When Mg-doped wurtzite ZnO with Mg on 66.7% of cation sites ((0001) film, biaxial strain ε = 0%, one Mg32Zn16O48 quasirandom cell, lowest-lying unconstrained +P to −P path found, 48 f.u.) is calculated with HSE06 on r²SCAN+rVV10 geometries (remark: not checked against measurements), the ΔEsw (switching barrier) is 53.2 meV per formula unit.

When Er-doped wurtzite AlN with Er on 8.33% of cation sites (fully relaxed, one Al44Er4N48 SQS, lowest unconstrained polarization switching pathway found for 48 f.u.) is calculated with PBEsol (remark: not checked against measurements), the ΔEsw (switching barrier) is 73.3 meV per formula unit.

When polar orthorhombic (Pca21) HfO2 with Ti on 6.25% of the cation sites ((001) film, biaxial strain ε = -2%, one Hf30Ti2O64 quasirandom cell, lowest-lying unconstrained +P to −P path found, 32 f.u.) is calculated with r²SCAN+rVV10 (remark: not checked against measurements; the path passes a structure below both polar states), the ΔEsw (switching barrier) is 31.9 meV per formula unit.

We ran LDA on Be-doped polar orthorhombic HfO2 (Pca2₁) with Be on 9.38% of cation sites and charge-compensating vacancies on 4.69% of O sites (unstressed, one Hf29Be3O61 SQS, uniform polarization inversion, SA-type oxygen displacement across the cation planes, Pbcm structure on the path) (remark: not checked against measurements; the polar phase is strongly distorted; a more distorted form of the stress-free polar phase is lower; includes an atom's hop to another site) and found that its ΔEsw (switching barrier) is 133.1 meV per formula unit, its total energy change on polarization reversal with the dopant configuration frozen is 20.8 meV per formula unit and its Ps along c (ΔP/2) is 74.7 μC cm⁻².

When Lu-doped polar orthorhombic HfO2 (Pca2₁) with Lu on 12.5% of cation sites and charge-compensating vacancies on 3.12% of O sites (unstressed, one Hf28Lu4O62 SQS, uniform polarization inversion, SA-type oxygen displacement across the cation planes, Pbcm structure on the path) is calculated with r2SCAN (remark: not checked against measurements), the ΔEsw (switching barrier) is 210.1 meV per formula unit, the total energy change on polarization reversal with the dopant configuration frozen is 15.6 meV per formula unit and the Ps along c (ΔP/2) is 70.4 μC cm⁻².

We ran PBEsol on Sc-doped polar orthorhombic ZrO2 (Pca2₁) with Sc on 12.5% of cation sites and charge-compensating vacancies on 3.12% of O sites (unstressed, one Zr28Sc4O62 SQS, uniform polarization inversion, SA-type oxygen displacement across the cation planes, Pbcm structure on the path) (remark: not checked against measurements; the polar phase is strongly distorted) and found that its ΔEsw (switching barrier) is 164.5 meV per formula unit, its total energy change on polarization reversal with the dopant configuration frozen is 12.8 meV per formula unit and its Ps along c (ΔP/2) is 74.5 μC cm⁻².

When Y–Ce co-doped polar o-phase ZrO2 (Pca2_1) with Y on 6.25% and Ce on 3.12% of cation sites, compensated by vacancies on 1.56% of O sites (unstressed, one Zr29Y2CeO63 SQS, uniform polarization inversion, SA-type oxygen displacement across the cation planes, Pbcm structure on the path) is calculated with LDA (remark: not checked against measurements), the ΔEsw (switching barrier) is 136.7 meV per formula unit, the total energy change on polarization reversal with the dopant configuration frozen is 13.4 meV per formula unit and the Ps along c (ΔP/2) is 68.6 μC cm⁻².

We ran LDA on polar orthorhombic (Pca21) ZrO2 with Ge on 6.25% of the cation sites ((111) film at -2% biaxial strain, one quasi-random Zr30Ge2O64 cell, lowest unconstrained path found for polarization reversal in 32 formula units) (remark: not checked against measurements; the path passes a structure below both polar states; its saddle is one of uniform reversal) and found that its ΔEsw (switching barrier) is 1.2 meV per formula unit.

We ran HSE06 on r²SCAN+rVV10 geometries on polar orthorhombic (Pca21) ZrO2 with C on 6.25% of the cation sites (fully relaxed, one Zr30C2O64 SQS, lowest unconstrained polarization switching pathway found for 32 f.u.) (remark: not checked against measurements) and found that its ΔEsw (switching barrier) is 39.7 meV per formula unit.

When Yb-doped polar orthorhombic ZrO2 (Pca2₁) with Yb on 6.25% of cation sites and charge-compensating vacancies on 1.56% of O sites (0 GPa, one Zr30Yb2O63 quasirandom supercell, spatially uniform +P to −P switching, tetragonal pathway) is calculated with HSE06 on r²SCAN+rVV10 geometries (remark: not checked against measurements), the ΔEsw (switching barrier) is 30.1 meV per formula unit.

We ran PBEsol on Hf0.5Zr0.5O2 (polar orthorhombic, Pca2_1) with Y on 6.25% of cation sites and O-site vacancies of which 1.56% of O sites are compensating and 3.12% uncompensated (0 GPa, one Hf15Zr15Y2O61 quasirandom supercell, spatially uniform +P to −P switching, tetragonal pathway) (remark: not checked against measurements) and found that its ΔEsw (switching barrier) is 42.5 meV per formula unit, its total energy change on polarization reversal with the dopant configuration frozen is 19.8 meV per formula unit and its Ps along c (ΔP/2) is 48.9 μC cm⁻².

When Pb-doped polar orthorhombic ZrO2 (Pca2₁) with Pb on 3.12% of cation sites and charge-compensating vacancies on 1.56% of O sites (unstressed, one Zr31PbO63 SQS, uniform polarization inversion, SA-type oxygen displacement across the cation planes, Pbcm structure on the path) is calculated with LDA (remark: not checked against measurements), the ΔEsw (switching barrier) is 124.6 meV per formula unit, the total energy change on polarization reversal with the dopant configuration frozen is 0.0 meV per formula unit and the Ps along c (ΔP/2) is 64.5 μC cm⁻².

We ran LDA on polar orthorhombic (Pca21) Hf0.5Zr0.5O2 with Ge on 3.12% of the cation sites (stress-free boundary conditions, one quasirandom Zr16Hf15GeO64 simulation cell, whole-cell polarization switching that swaps polar and spacer layers) (remark: not checked against measurements; the band's highest image may be no saddle; another path to the same state is lower) and found that its ΔEsw (switching barrier) is 122.7 meV per formula unit.

We ran HSE06 on r²SCAN+rVV10 geometries on Nb- and N-doped o-Hf0.5Zr0.5O2 (Pca2₁), Nb on 12.5% of cation sites and N on 6.25% of anion sites (stress-free boundary conditions, one quasirandom Hf14Zr14Nb4O60N4 simulation cell, whole-cell polarization switching that swaps polar and spacer layers) (remark: not checked against measurements; may be too low, as this method's own top may lie elsewhere; another path to the same state is lower) and found that its ΔEsw (switching barrier) is 51.7 meV per formula unit.

We ran HSE06 on r²SCAN+rVV10 geometries on Mg-doped polar orthorhombic HfO2 (Pca2₁) with Mg on 3.12% of cation sites and charge-compensating vacancies on 1.56% of O sites (Hf31MgO63 SQS (one configuration), (001) film strained biaxially by -3%, collective polarization reversal, o-t-o path) (remark: not checked against measurements) and found that its ΔEsw (switching barrier) is 66.2 meV per formula unit.

We ran r²SCAN+rVV10 on polar orthorhombic (Pca21) ZrO2 with La on 3.12% of the cation sites, Ga on 3.12% of the cation sites and compensating vacancies on 1.56% of the O sites (stress-free, one quasi-random Zr30LaGaO63 cell, uniform polarization reversal through the tetragonal structure) (remark: not checked against measurements) and found that its ΔEsw (switching barrier) is 26.9 meV per formula unit, its total energy change on polarization reversal with the dopant configuration frozen is 20.5 meV per formula unit and its Ps along c (ΔP/2) is 47.6 μC cm⁻².